AlBAs2 (P-4m2), +2% biaxial strain in the (001) plane, other dimensions held
functional: DFT-r2SCAN
remark: doubtful
average electron effective mass: 0.21 mₑ

rock-salt strontium monoselenide (Fm-3m), [001] axis strained by +1.5%, remaining dimensions unchanged
functional: MS2
remark: doubtful
average electron effective mass: 0.40 mₑ

CdZn2SSe2 (I-4m2)
functional: PBE+D4
average electron effective mass: 0.10 mₑ

Mg2ZnO3 (I4/mmm), +2.25% equibiaxial strain in (001), other strain components zero
functional: MS2
average electron effective mass: 0.28 mₑ

B1 sodium bromide, pressurized to 6 GPa
functional: DFT-PBEsol
average electron effective mass: 0.29 mₑ

antifluorite dilithium telluride
functional: LDA (VWN)
average electron effective mass: 0.35 mₑ

zinc-blende ZnS (F-43m), at 6 GPa
functional: GLLB-SC
average electron effective mass: 0.21 mₑ
measured: ZnS (zincblende, F-43m) at ambient pressure: electron mass 0.34 m_e (average mass at zone centre)

rock-salt BaTe (Fm-3m), +1% biaxial strain in the (001) plane
functional: WC
remark: doubtful
average electron effective mass: 0.35 mₑ

cubic aluminum monophosphide, pressurized to 0.5 GPa
functional: DFT (LDA)
average electron effective mass: 0.31 mₑ

InI (Cmcm), at 4 GPa
functional: GLLB-SC
average electron effective mass: 0.17 mₑ

3C-carborundum
functional: DFT-PBEsol
average electron effective mass: 0.29 mₑ
measured: electron mass 0.31 m_e (zincblende)

Nowotny–Juza lithium zinc arsenide
functional: PBEsol+D3
average electron effective mass: 0.06 mₑ